First-principles data

orthorhombic Mg$_2$TaN$_3$ (space group Cmc2$_1$) was studied in DD-RSH-CAM with spin-orbit coupling, where its computed band gap equals 4.92 eV.